First-principles data

Calculations on P on O's site in monoclinic HfO2 [P21/c] (threefold O site, charge +1, P relaxed off the site, like an interstitial beside a vacancy) with r2SCAN yield a smallest eigenvalue of the on-site force-constant matrix of P of 10.6 eV/Å², a P self-force constant in the principal direction of intermediate stiffness of 14.5 eV/Å² and a maximum principal value of the onsite force-constant tensor Φii of the phosphorus atom of 27.2 eV/Å².